Simulation summary

formula; system; theory; remark; shortest Si–Ta bond length between adsorbate and surface [Å]; d_max(I-Si) within the adsorbate [Å]; length of the Si–H bond in the adsorbed state [Å]
SiHI2 adsorbed on Si-terminated TaSi2(10-12) precovered with 7.9 CH3 per nm²; 1.53 nm² cell; rev-vdW-DF2; "the surface itself rearranges; the layer has a lower arrangement that the search missed"; 2.63; 2.66; 1.50